Relaxed structures from a DFT study of H2 adsorbed on Mo(110) precovered with 1.7 PhMe per nm²

They can include metastable forms and reference structures, such as a clean host or a free molecule. Learned potentials proposed many of the starting structures, and made any amorphous part.

A slab (C21H26Mo100), relaxed in rev-vdW-DF2 with the first 50 atoms held:
147
Lattice="13.6343 0 0 -4.5448 12.8545 0 0 0 25" pbc="T T F"
Mo 0 0 6
Mo 2.727 0 6
Mo 5.454 0 6
Mo 8.181 0 6
Mo 10.907 0 6
Mo -0.909 2.571 6
Mo 1.818 2.571 6
Mo 4.545 2.571 6
Mo 7.272 2.571 6
Mo 9.998 2.571 6
Mo -1.818 5.142 6
Mo 0.909 5.142 6
Mo 3.636 5.142 6
Mo 6.363 5.142 6
Mo 9.089 5.142 6
Mo -2.727 7.713 6
Mo 0 7.713 6
Mo 2.727 7.713 6
Mo 5.454 7.713 6
Mo 8.181 7.713 6
Mo -3.636 10.284 6
Mo -0.909 10.284 6
Mo 1.818 10.284 6
Mo 4.545 10.284 6
Mo 7.272 10.284 6
Mo 0.909 1.286 8.226
Mo 3.636 1.286 8.226
Mo 6.363 1.286 8.226
Mo 9.089 1.286 8.226
Mo 11.816 1.286 8.226
Mo 0 3.856 8.226
Mo 2.727 3.856 8.226
Mo 5.454 3.856 8.226
Mo 8.181 3.856 8.226
Mo 10.907 3.856 8.226
Mo -0.909 6.427 8.226
Mo 1.818 6.427 8.226
Mo 4.545 6.427 8.226
Mo 7.272 6.427 8.226
Mo 9.999 6.427 8.226
Mo -1.818 8.998 8.226
Mo 0.909 8.998 8.226
Mo 3.636 8.998 8.226
Mo 6.363 8.998 8.226
Mo 9.089 8.998 8.226
Mo -2.727 11.569 8.226
Mo 0 11.569 8.226
Mo 2.727 11.569 8.226
Mo 5.454 11.569 8.226
Mo 8.181 11.569 8.226
Mo 5.448 0.004 10.439
Mo 10.907 -0.001 10.425
Mo -0.908 2.573 10.44
Mo 7.271 2.573 10.446
Mo 0.903 5.135 10.433
Mo 2.733 7.72 10.425
Mo 8.186 7.709 10.439
Mo -3.633 10.285 10.446
Mo 8.168 0.012 10.47
Mo 13.613 0.011 10.462
Mo 1.815 2.576 10.462
Mo 4.561 2.565 10.457
Mo 10.015 2.554 10.461
Mo -1.813 5.141 10.462
Mo 3.622 5.148 10.459
Mo 6.36 5.144 10.453
Mo 9.081 5.134 10.46
Mo 0.01 7.702 10.458
Mo 5.466 7.707 10.466
Mo 10.896 7.727 10.456
Mo -0.906 10.282 10.453
Mo 1.809 10.293 10.465
Mo 4.546 10.284 10.452
Mo 7.287 10.276 10.47
Mo -1.822 12.844 10.46
Mo 9.093 1.276 12.542
Mo 8.177 3.81 12.55
Mo 8.171 11.57 12.542
Mo 0.915 1.279 12.636
Mo 3.628 1.297 12.643
Mo 2.768 3.872 12.56
Mo 5.44 3.89 12.559
Mo 10.898 3.86 12.634
Mo 4.51 6.429 12.568
Mo 10.012 6.424 12.642
Mo -0.908 6.472 12.56
Mo -1.782 8.997 12.559
Mo 0.923 8.966 12.566
Mo 3.633 8.994 12.579
Mo -2.769 11.551 12.551
Mo 5.459 11.576 12.57
Mo 6.361 1.294 12.735
Mo 11.809 1.274 12.741
Mo 0.009 3.871 12.703
Mo 1.823 6.434 12.674
Mo 7.257 6.417 12.712
Mo 6.351 9.01 12.655
Mo 9.097 9 12.735
Mo -0.003 11.551 12.712
Mo 2.743 11.562 12.654
H 2.184 6.204 14.526
H 1.461 6.703 14.519
C 4.01 0.103 14.775
C -0.305 1.288 14.775
C 4.846 1.299 14.772
C 0.535 2.481 14.771
C 11.308 2.708 14.773
C 12.145 3.902 14.772
C 8.769 6.387 14.774
C 9.611 7.579 14.771
C 6.749 7.817 14.783
C 7.595 9.006 14.772
C 1.494 11.541 14.783
C 2.327 12.739 14.771
C 6.285 1.202 14.945
C -0.06 3.785 14.916
C 7.34 6.511 14.927
C 9.034 8.9 14.944
C 0.065 11.655 14.928
C 11.893 1.392 14.956
H 2.978 0.204 15.127
H 0.146 0.362 15.145
H 4.395 2.228 15.137
H 1.567 2.382 15.12
H 10.283 2.817 15.143
H 11.701 4.839 15.121
H 9.213 5.451 15.126
H 10.638 7.469 15.136
H 5.72 7.928 15.137
H 7.146 9.934 15.14
H 1.947 10.61 15.136
H 3.353 12.63 15.139
H 0.499 4.583 15.402
H 6.779 5.721 15.426
H -0.488 10.86 15.426
H 8.067 2.226 15.618
H 6.596 3.228 15.629
H -2.8 9.881 15.623
H 9.392 10.922 15.618
H 10.106 0.4 15.664
H 7.01 12.229 15.658
C 11.193 0.397 15.847
C 6.983 2.213 15.82
C 9.749 9.899 15.818
H 11.364 0.635 16.914
H 6.833 1.981 16.891
H 9.587 9.677 16.89

A slab (C21H26Mo100), relaxed in rev-vdW-DF2 with the first 50 atoms held:
147
Lattice="13.6343 0 0 -4.5448 12.8545 0 0 0 25" pbc="T T F"
Mo 0 0 6
Mo 2.727 0 6
Mo 5.454 0 6
Mo 8.181 0 6
Mo 10.907 0 6
Mo -0.909 2.571 6
Mo 1.818 2.571 6
Mo 4.545 2.571 6
Mo 7.272 2.571 6
Mo 9.998 2.571 6
Mo -1.818 5.142 6
Mo 0.909 5.142 6
Mo 3.636 5.142 6
Mo 6.363 5.142 6
Mo 9.089 5.142 6
Mo -2.727 7.713 6
Mo 0 7.713 6
Mo 2.727 7.713 6
Mo 5.454 7.713 6
Mo 8.181 7.713 6
Mo -3.636 10.284 6
Mo -0.909 10.284 6
Mo 1.818 10.284 6
Mo 4.545 10.284 6
Mo 7.272 10.284 6
Mo 0.909 1.286 8.226
Mo 3.636 1.286 8.226
Mo 6.363 1.286 8.226
Mo 9.089 1.286 8.226
Mo 11.816 1.286 8.226
Mo 0 3.856 8.226
Mo 2.727 3.856 8.226
Mo 5.454 3.856 8.226
Mo 8.181 3.856 8.226
Mo 10.907 3.856 8.226
Mo -0.909 6.427 8.226
Mo 1.818 6.427 8.226
Mo 4.545 6.427 8.226
Mo 7.272 6.427 8.226
Mo 9.999 6.427 8.226
Mo -1.818 8.998 8.226
Mo 0.909 8.998 8.226
Mo 3.636 8.998 8.226
Mo 6.363 8.998 8.226
Mo 9.089 8.998 8.226
Mo -2.727 11.569 8.226
Mo 0 11.569 8.226
Mo 2.727 11.569 8.226
Mo 5.454 11.569 8.226
Mo 8.181 11.569 8.226
Mo 4.555 2.578 10.439
Mo 9.991 2.57 10.441
Mo 0.91 5.127 10.445
Mo -1.813 5.154 10.447
Mo 2.729 7.703 10.435
Mo 8.175 7.7 10.442
Mo 4.554 10.287 10.436
Mo 9.998 10.277 10.432
Mo 3.627 12.847 10.448
Mo -1.81 12.853 10.446
Mo 5.445 0.021 10.467
Mo 10.9 0.006 10.464
Mo 7.282 2.549 10.465
Mo 1.833 2.562 10.475
Mo 12.712 2.581 10.458
Mo 3.621 5.143 10.453
Mo 6.365 5.141 10.478
Mo 9.108 5.135 10.457
Mo 0.007 7.703 10.461
Mo 5.441 7.726 10.459
Mo 10.902 7.718 10.471
Mo -0.93 10.285 10.455
Mo 1.813 10.291 10.475
Mo 7.284 10.277 10.464
Mo -4.53 12.845 10.46
Mo 11.869 1.243 12.616
Mo 0.851 1.317 12.603
Mo 6.36 1.289 12.587
Mo 2.749 3.85 12.584
Mo 5.438 3.846 12.559
Mo 0.014 3.865 12.582
Mo -0.903 6.427 12.573
Mo 7.281 6.433 12.565
Mo 9.993 6.433 12.597
Mo -1.793 8.976 12.591
Mo 0.887 9.018 12.586
Mo 6.369 8.986 12.59
Mo 2.759 11.58 12.57
Mo 5.46 11.562 12.567
Mo 8.153 11.573 12.591
Mo 3.618 1.269 12.712
Mo 9.098 1.308 12.699
Mo 8.159 3.864 12.743
Mo 10.904 3.851 12.68
Mo 1.847 6.429 12.687
Mo 3.642 8.991 12.682
Mo 9.089 9.006 12.669
Mo 0.039 11.549 12.743
Mo -2.716 11.562 12.667
Mo 4.56 6.407 12.75
H 9.437 8.765 14.519
H 8.752 9.318 14.511
C 2.019 0.448 14.584
C 10.722 2.136 14.594
C 2.108 8.32 14.6
C 4.457 0.223 14.846
H 1.13 1.074 14.841
C 9.733 4.385 14.811
C 4.552 8.083 14.824
C 3.307 1.098 14.882
C 9.429 1.512 14.886
H 11.601 1.499 14.861
C 8.279 2.361 14.918
C 10.928 3.572 14.857
C 8.402 3.802 14.935
C 3.09 6.064 14.914
C 4.419 6.637 14.94
C 1.922 6.89 14.87
H 1.226 8.946 14.864
C 3.405 8.96 14.867
C -1.544 11.051 14.871
C -0.213 11.63 14.93
C -2.709 11.876 14.86
H 9.833 5.429 15.144
H 5.513 8.508 15.147
H 5.403 0.639 15.216
H -1.647 10.01 15.2
H 7.333 1.94 15.274
H 2.984 5.04 15.277
H 2.767 11.004 15.258
H -3.644 11.518 15.294
H 9.392 0.528 15.358
H -0.596 3.517 15.357
H 7.615 4.389 15.415
H 5.222 6.074 15.421
H 1.003 6.546 15.35
H 0.569 11.072 15.448
H 2.485 2.977 15.545
H -1.377 5.103 15.608
H 4.485 10.681 15.597
H 4.264 2.867 15.691
C 12.106 4.015 15.689
C 3.474 10.246 15.65
C 3.323 2.302 15.791
H 3.225 10.078 16.717
H 3.211 1.996 16.849
H 11.954 3.763 16.757

A slab (C21H26Mo100), relaxed in rev-vdW-DF2 with the first 50 atoms held:
147
Lattice="13.6343 0 0 -4.5448 12.8545 0 0 0 25" pbc="T T F"
Mo 0 0 6
Mo 2.727 0 6
Mo 5.454 0 6
Mo 8.181 0 6
Mo 10.907 0 6
Mo -0.909 2.571 6
Mo 1.818 2.571 6
Mo 4.545 2.571 6
Mo 7.272 2.571 6
Mo 9.998 2.571 6
Mo -1.818 5.142 6
Mo 0.909 5.142 6
Mo 3.636 5.142 6
Mo 6.363 5.142 6
Mo 9.089 5.142 6
Mo -2.727 7.713 6
Mo 0 7.713 6
Mo 2.727 7.713 6
Mo 5.454 7.713 6
Mo 8.181 7.713 6
Mo -3.636 10.284 6
Mo -0.909 10.284 6
Mo 1.818 10.284 6
Mo 4.545 10.284 6
Mo 7.272 10.284 6
Mo 0.909 1.286 8.226
Mo 3.636 1.286 8.226
Mo 6.363 1.286 8.226
Mo 9.089 1.286 8.226
Mo 11.816 1.286 8.226
Mo 0 3.856 8.226
Mo 2.727 3.856 8.226
Mo 5.454 3.856 8.226
Mo 8.181 3.856 8.226
Mo 10.907 3.856 8.226
Mo -0.909 6.427 8.226
Mo 1.818 6.427 8.226
Mo 4.545 6.427 8.226
Mo 7.272 6.427 8.226
Mo 9.999 6.427 8.226
Mo -1.818 8.998 8.226
Mo 0.909 8.998 8.226
Mo 3.636 8.998 8.226
Mo 6.363 8.998 8.226
Mo 9.089 8.998 8.226
Mo -2.727 11.569 8.226
Mo 0 11.569 8.226
Mo 2.727 11.569 8.226
Mo 5.454 11.569 8.226
Mo 8.181 11.569 8.226
Mo 1.819 2.567 10.444
Mo 4.535 2.59 10.45
Mo 10.001 2.575 10.436
Mo 3.646 5.146 10.436
Mo -1.816 5.155 10.437
Mo -0.002 7.703 10.446
Mo 8.17 7.708 10.442
Mo 1.824 10.278 10.434
Mo 9.09 12.845 10.44
Mo 3.637 12.853 10.427
Mo 2.704 0.003 10.456
Mo 5.446 0.009 10.479
Mo 10.898 -0.001 10.47
Mo 7.28 2.546 10.454
Mo -0.906 2.571 10.475
Mo 0.924 5.135 10.477
Mo 6.385 5.127 10.471
Mo 9.108 5.139 10.456
Mo 2.706 7.71 10.458
Mo 5.429 7.723 10.465
Mo 10.899 7.72 10.477
Mo -3.618 10.286 10.455
Mo -0.896 10.273 10.467
Mo 4.539 10.301 10.461
Mo 7.286 10.275 10.457
Mo 11.836 1.224 12.59
Mo 6.361 1.313 12.567
Mo -0.042 3.885 12.587
Mo 5.439 3.865 12.579
Mo -0.902 6.432 12.577
Mo 1.842 6.423 12.583
Mo 4.548 6.415 12.572
Mo 7.264 6.44 12.58
Mo 9.98 6.418 12.584
Mo -1.819 8.979 12.6
Mo 6.388 8.975 12.601
Mo 5.478 11.528 12.582
Mo -2.714 11.556 12.588
Mo -0.018 11.577 12.571
Mo 8.166 11.57 12.583
Mo 0.915 1.291 12.692
Mo 3.672 1.27 12.743
Mo 9.091 1.309 12.673
Mo 2.719 3.844 12.711
Mo 8.157 3.874 12.748
Mo 10.902 3.851 12.68
Mo 0.933 9.007 12.696
Mo 9.09 9.006 12.699
Mo 2.743 11.559 12.656
Mo 3.665 8.976 12.753
H 9.527 8.888 14.543
C 10.623 2.025 14.627
C 1.109 2.986 14.595
H 8.679 9.1 14.55
C 1.181 10.817 14.617
C 8.174 2.33 14.805
C 3.557 2.803 14.835
C 9.673 4.31 14.813
C 3.646 10.615 14.78
C 2.476 11.457 14.835
C 2.139 0.751 14.86
C 3.462 1.351 14.921
C 9.307 1.443 14.86
H 11.473 1.364 14.897
C 0.958 1.559 14.881
C 10.828 3.453 14.858
H 0.225 3.606 14.863
C 2.391 3.658 14.88
C 8.305 3.789 14.918
C 2.219 8.584 14.865
C 3.565 9.155 14.928
C 1.032 9.391 14.879
H 0.293 11.434 14.873
H 7.206 1.927 15.139
H 4.6 11.054 15.111
H 4.493 3.24 15.203
H 9.806 5.342 15.167
H 2.129 7.557 15.229
H -2.493 12.56 15.187
H 2.528 12.43 15.329
H 9.218 0.473 15.355
H 4.26 0.808 15.433
H 0.052 1.175 15.352
H 11.724 3.801 15.372
H 0.126 9.012 15.356
H 6.304 4.227 15.64
H 1.554 5.522 15.576
H 7.393 5.625 15.618
H 4.621 7.385 15.612
H 5.61 8.856 15.579
C 7.345 4.541 15.813
C 2.387 4.839 15.817
H 3.331 5.403 15.751
C 4.599 8.472 15.794
H 7.586 4.37 16.88
H 2.257 4.507 16.866
H 4.384 8.64 16.868

A slab (C21H26Mo100), relaxed in rev-vdW-DF2 with the first 50 atoms held:
147
Lattice="13.6343 0 0 -4.5448 12.8545 0 0 0 25" pbc="T T F"
Mo 0 0 6
Mo 2.727 0 6
Mo 5.454 0 6
Mo 8.181 0 6
Mo 10.907 0 6
Mo -0.909 2.571 6
Mo 1.818 2.571 6
Mo 4.545 2.571 6
Mo 7.272 2.571 6
Mo 9.998 2.571 6
Mo -1.818 5.142 6
Mo 0.909 5.142 6
Mo 3.636 5.142 6
Mo 6.363 5.142 6
Mo 9.089 5.142 6
Mo -2.727 7.713 6
Mo 0 7.713 6
Mo 2.727 7.713 6
Mo 5.454 7.713 6
Mo 8.181 7.713 6
Mo -3.636 10.284 6
Mo -0.909 10.284 6
Mo 1.818 10.284 6
Mo 4.545 10.284 6
Mo 7.272 10.284 6
Mo 0.909 1.286 8.226
Mo 3.636 1.286 8.226
Mo 6.363 1.286 8.226
Mo 9.089 1.286 8.226
Mo 11.816 1.286 8.226
Mo 0 3.856 8.226
Mo 2.727 3.856 8.226
Mo 5.454 3.856 8.226
Mo 8.181 3.856 8.226
Mo 10.907 3.856 8.226
Mo -0.909 6.427 8.226
Mo 1.818 6.427 8.226
Mo 4.545 6.427 8.226
Mo 7.272 6.427 8.226
Mo 9.999 6.427 8.226
Mo -1.818 8.998 8.226
Mo 0.909 8.998 8.226
Mo 3.636 8.998 8.226
Mo 6.363 8.998 8.226
Mo 9.089 8.998 8.226
Mo -2.727 11.569 8.226
Mo 0 11.569 8.226
Mo 2.727 11.569 8.226
Mo 5.454 11.569 8.226
Mo 8.181 11.569 8.226
Mo -0.89 2.577 10.448
Mo 4.548 2.562 10.438
Mo 7.259 2.587 10.45
Mo 6.373 5.144 10.438
Mo 11.815 5.13 10.446
Mo 0.007 7.708 10.446
Mo 8.179 7.699 10.44
Mo -1.818 12.837 10.442
Mo 6.369 12.844 10.436
Mo -0.005 0.018 10.465
Mo 5.441 -0.001 10.459
Mo 8.172 -0.001 10.475
Mo 1.829 2.554 10.47
Mo 10.014 2.56 10.458
Mo 0.891 5.142 10.455
Mo 3.632 5.143 10.477
Mo 9.096 5.133 10.456
Mo -2.717 7.715 10.467
Mo 2.721 7.728 10.455
Mo 5.455 7.709 10.465
Mo -0.888 10.272 10.473
Mo 1.835 10.288 10.45
Mo 4.549 10.268 10.452
Mo 7.265 10.279 10.472
Mo 9.984 10.301 10.456
Mo 0.93 1.264 12.59
Mo 9.073 1.318 12.577
Mo 0.016 3.845 12.573
Mo 8.205 3.845 12.583
Mo 2.716 3.873 12.581
Mo 10.907 3.87 12.587
Mo 4.578 6.433 12.568
Mo 7.276 6.407 12.575
Mo 10.001 6.396 12.578
Mo -1.845 9.024 12.602
Mo 3.65 8.986 12.595
Mo 6.374 8.987 12.591
Mo 2.733 11.541 12.567
Mo -2.706 11.556 12.574
Mo 0.023 11.561 12.586
Mo 3.657 1.278 12.689
Mo 6.395 1.256 12.748
Mo 11.812 1.291 12.69
Mo 5.465 3.838 12.703
Mo -0.895 6.426 12.684
Mo 1.86 6.402 12.747
Mo 9.097 8.923 12.674
Mo 0.902 8.981 12.711
Mo 5.487 11.553 12.685
Mo 8.22 11.572 12.736
H 8.449 8.911 14.437
H 9.327 8.816 14.542
C 10.261 0.572 14.58
C 3.92 3.144 14.606
C -0.674 8.178 14.606
C 12.703 0.345 14.798
H 9.383 1.21 14.837
C 6.358 2.88 14.848
C 1.773 7.956 14.825
C 4.879 0.874 14.894
C 11.552 1.223 14.862
C 6.217 1.433 14.936
C 3.722 1.715 14.871
H 3.043 3.777 14.868
C 5.223 3.767 14.888
C 0.314 5.928 14.871
C 1.645 6.507 14.927
C -0.854 6.752 14.875
H -1.556 8.805 14.874
C 0.618 8.829 14.882
C 6.699 11.18 14.926
C 8.03 11.75 14.926
C 5.534 12.001 14.873
H 0.027 0.77 15.135
H 7.32 3.296 15.178
H 0.216 4.887 15.201
H 2.724 8.377 15.181
H 2.8 1.375 15.348
H 4.596 5.804 15.324
H -1.782 6.388 15.32
H 6.591 10.15 15.281
H 4.607 11.651 15.332
H 0.217 12.704 15.252
H 7.003 0.86 15.434
H 10.825 3.193 15.41
H 2.43 5.953 15.445
H 8.838 11.196 15.41
H 6.311 5.473 15.644
H -0.206 10.692 15.578
C 11.59 2.458 15.726
H 12.575 2.948 15.667
C 5.301 5.037 15.697
H 1.578 10.598 15.688
C 0.643 10.024 15.799
H 11.395 2.206 16.787
H 5.061 4.843 16.762
H 0.555 9.707 16.857

A slab (C21H26Mo100), relaxed in rev-vdW-DF2 with the first 50 atoms held:
147
Lattice="13.6343 0 0 -4.5448 12.8545 0 0 0 25" pbc="T T F"
Mo 0 0 6
Mo 2.727 0 6
Mo 5.454 0 6
Mo 8.181 0 6
Mo 10.907 0 6
Mo -0.909 2.571 6
Mo 1.818 2.571 6
Mo 4.545 2.571 6
Mo 7.272 2.571 6
Mo 9.998 2.571 6
Mo -1.818 5.142 6
Mo 0.909 5.142 6
Mo 3.636 5.142 6
Mo 6.363 5.142 6
Mo 9.089 5.142 6
Mo -2.727 7.713 6
Mo 0 7.713 6
Mo 2.727 7.713 6
Mo 5.454 7.713 6
Mo 8.181 7.713 6
Mo -3.636 10.284 6
Mo -0.909 10.284 6
Mo 1.818 10.284 6
Mo 4.545 10.284 6
Mo 7.272 10.284 6
Mo 0.909 1.286 8.226
Mo 3.636 1.286 8.226
Mo 6.363 1.286 8.226
Mo 9.089 1.286 8.226
Mo 11.816 1.286 8.226
Mo 0 3.856 8.226
Mo 2.727 3.856 8.226
Mo 5.454 3.856 8.226
Mo 8.181 3.856 8.226
Mo 10.907 3.856 8.226
Mo -0.909 6.427 8.226
Mo 1.818 6.427 8.226
Mo 4.545 6.427 8.226
Mo 7.272 6.427 8.226
Mo 9.999 6.427 8.226
Mo -1.818 8.998 8.226
Mo 0.909 8.998 8.226
Mo 3.636 8.998 8.226
Mo 6.363 8.998 8.226
Mo 9.089 8.998 8.226
Mo -2.727 11.569 8.226
Mo 0 11.569 8.226
Mo 2.727 11.569 8.226
Mo 5.454 11.569 8.226
Mo 8.181 11.569 8.226
Mo -0.895 2.576 10.448
Mo 1.821 2.555 10.449
Mo 3.64 5.134 10.435
Mo 9.093 5.128 10.439
Mo -2.724 7.703 10.438
Mo 5.473 7.717 10.449
Mo -0.903 10.281 10.433
Mo 4.54 10.271 10.45
Mo 6.37 12.85 10.444
Mo 0.917 12.85 10.45
Mo -0.004 0.015 10.456
Mo 4.531 2.573 10.461
Mo 7.255 2.586 10.456
Mo 10.018 2.561 10.471
Mo 0.903 5.143 10.477
Mo 11.804 5.141 10.458
Mo 6.359 5.158 10.463
Mo -0.013 7.728 10.451
Mo 2.743 7.704 10.462
Mo 8.192 7.696 10.469
Mo 1.822 10.276 10.459
Mo 7.253 10.284 10.454
Mo 9.995 10.285 10.476
Mo -1.809 12.85 10.465
Mo 3.649 12.851 10.462
Mo 6.38 1.244 12.597
Mo 0.925 1.276 12.587
Mo 3.67 1.27 12.587
Mo 9.034 1.308 12.606
Mo 0.006 3.831 12.565
Mo 8.204 3.845 12.572
Mo 10.925 3.844 12.586
Mo 7.292 6.401 12.592
Mo 1.806 6.455 12.58
Mo 0.928 8.993 12.588
Mo 3.635 9.012 12.582
Mo 6.378 8.985 12.574
Mo 9.078 9.015 12.579
Mo -2.689 11.575 12.572
Mo 0.01 11.561 12.584
Mo 2.716 11.565 12.589
Mo 11.811 1.267 12.7
Mo 2.757 3.841 12.689
Mo 5.491 3.831 12.741
Mo -0.878 6.395 12.748
Mo 4.549 6.42 12.689
Mo 10.022 6.425 12.688
Mo -1.805 8.982 12.698
Mo 8.224 11.546 12.748
Mo 5.467 11.572 12.686
C 10.213 0.45 14.589
C 2.991 5.669 14.584
C 10.284 8.288 14.602
C 12.663 0.258 14.82
C 5.435 5.46 14.812
H 2.109 6.3 14.845
C -0.912 8.03 14.844
H 9.32 1.067 14.852
C 11.498 1.118 14.867
C 3.992 3.426 14.91
C 5.316 4.011 14.931
C 2.819 4.241 14.874
C 11.247 6.023 14.899
C 4.279 6.329 14.863
C -1.051 6.584 14.938
C 10.089 6.86 14.871
C -2.05 8.915 14.883
H 9.406 8.921 14.862
C 6.682 11.07 14.877
C 8.006 11.663 14.928
C 5.505 11.88 14.876
H -0.028 0.691 15.18
H 6.388 5.891 15.153
H 0.049 8.449 15.174
H 6.595 10.028 15.209
H 3.899 2.392 15.259
H 1.899 3.883 15.342
H 11.132 4.998 15.258
H 9.166 6.518 15.345
H -2.686 10.95 15.304
H 4.579 11.509 15.32
H 6.127 3.452 15.402
H -0.262 6.012 15.433
H 3.533 8.294 15.404
H 8.798 11.119 15.447
H 10.656 2.978 15.556
H -0.971 10.631 15.633
H 12.44 2.888 15.69
C 4.306 7.569 15.722
H 5.286 8.068 15.658
C -1.978 10.189 15.685
C 11.505 2.312 15.788
H 2.311 0.64 16.139
H -2.223 10.002 16.749
H 11.403 1.993 16.844
H 4.116 7.318 16.784
H 2.167 0.806 16.86

A slab (C21H26Mo100), relaxed in rev-vdW-DF2 with the first 50 atoms held:
147
Lattice="13.6343 0 0 -4.5448 12.8545 0 0 0 25" pbc="T T F"
Mo 0 0 6
Mo 2.727 0 6
Mo 5.454 0 6
Mo 8.181 0 6
Mo 10.907 0 6
Mo -0.909 2.571 6
Mo 1.818 2.571 6
Mo 4.545 2.571 6
Mo 7.272 2.571 6
Mo 9.998 2.571 6
Mo -1.818 5.142 6
Mo 0.909 5.142 6
Mo 3.636 5.142 6
Mo 6.363 5.142 6
Mo 9.09 5.142 6
Mo -2.727 7.713 6
Mo 0 7.713 6
Mo 2.727 7.713 6
Mo 5.454 7.713 6
Mo 8.181 7.713 6
Mo -3.636 10.284 6
Mo -0.909 10.284 6
Mo 1.818 10.284 6
Mo 4.545 10.284 6
Mo 7.272 10.284 6
Mo 0.909 1.286 8.226
Mo 3.636 1.286 8.226
Mo 6.363 1.286 8.226
Mo 9.09 1.286 8.226
Mo 11.816 1.286 8.226
Mo 0 3.856 8.226
Mo 2.727 3.856 8.226
Mo 5.454 3.856 8.226
Mo 8.181 3.856 8.226
Mo 10.907 3.856 8.226
Mo -0.909 6.427 8.226
Mo 1.818 6.427 8.226
Mo 4.545 6.427 8.226
Mo 7.272 6.427 8.226
Mo 9.998 6.427 8.226
Mo -1.818 8.998 8.226
Mo 0.909 8.998 8.226
Mo 3.636 8.998 8.226
Mo 6.363 8.998 8.226
Mo 9.09 8.998 8.226
Mo -2.727 11.569 8.226
Mo 0 11.569 8.226
Mo 2.727 11.569 8.226
Mo 5.454 11.569 8.226
Mo 8.181 11.569 8.226
Mo 7.281 2.577 10.44
Mo 12.716 2.572 10.442
Mo 3.637 5.126 10.443
Mo 0.914 5.154 10.449
Mo 5.458 7.703 10.436
Mo -0.909 10.274 10.443
Mo 1.799 10.288 10.449
Mo 7.281 10.286 10.437
Mo 6.354 12.846 10.447
Mo 0.918 12.853 10.444
Mo 8.173 0.022 10.467
Mo 13.628 0.004 10.464
Mo 1.804 2.58 10.458
Mo 4.562 2.564 10.473
Mo 10.01 2.55 10.466
Mo -1.801 5.137 10.451
Mo 6.35 5.144 10.453
Mo 9.09 5.138 10.475
Mo -2.726 7.709 10.452
Mo 0.001 7.713 10.469
Mo 2.733 7.703 10.462
Mo 8.169 7.725 10.455
Mo -3.63 10.279 10.459
Mo 4.538 10.29 10.476
Mo -1.801 12.847 10.454
Mo 0.961 1.242 12.606
Mo 3.582 1.317 12.602
Mo 9.089 1.289 12.587
Mo 8.166 3.848 12.558
Mo 2.738 3.864 12.579
Mo 5.475 3.852 12.584
Mo -0.922 6.44 12.596
Mo 1.82 6.427 12.574
Mo 10.014 6.439 12.569
Mo -1.823 9.001 12.588
Mo 0.916 8.984 12.591
Mo 3.614 9.02 12.582
Mo 9.108 8.981 12.593
Mo -2.737 11.556 12.585
Mo 5.487 11.577 12.567
Mo 8.188 11.558 12.566
Mo 6.346 1.27 12.71
Mo 11.826 1.3 12.692
Mo -0.009 3.854 12.683
Mo 4.569 6.426 12.678
Mo 6.373 8.987 12.684
Mo 0.011 11.564 12.679
Mo 2.761 11.552 12.747
Mo 10.887 3.869 12.754
Mo 7.292 6.41 12.759
C 4.747 0.454 14.591
C -0.176 2.124 14.587
C 4.832 8.334 14.596
C 7.187 0.236 14.846
H 3.857 1.078 14.849
H 0.71 1.496 14.848
C -1.186 4.362 14.826
C 7.271 8.075 14.835
C 6.034 1.108 14.882
C 12.172 1.487 14.883
C 11.014 2.322 14.922
C 0.016 3.56 14.859
C 11.123 3.765 14.943
C 5.789 6.07 14.917
C 7.124 6.63 14.946
C 4.631 6.905 14.864
H 3.953 8.968 14.854
C 6.132 8.961 14.869
C 1.192 11.059 14.865
C 2.523 11.642 14.931
C 0.024 11.882 14.867
H 8.131 0.656 15.216
H -1.096 5.404 15.165
H 8.234 8.491 15.162
H 1.09 10.017 15.194
H 5.511 11.014 15.246
H 12.146 0.498 15.345
H 10.074 1.891 15.279
H 5.673 5.048 15.28
H 3.704 6.571 15.334
H -0.903 11.518 15.312
H 2.128 3.517 15.354
H 10.329 4.344 15.42
H 7.922 6.059 15.425
H 5.21 2.987 15.539
H 3.305 11.089 15.456
H 1.336 5.096 15.619
C 6.208 10.252 15.647
H 7.224 10.676 15.599
H 6.99 2.881 15.685
C 1.194 4.005 15.691
C 6.049 2.314 15.787
H -3.58 11.981 16.004
H 5.95 10.091 16.712
H -3.574 12.144 16.741
H 5.938 2.012 16.846
H 1.045 3.744 16.757
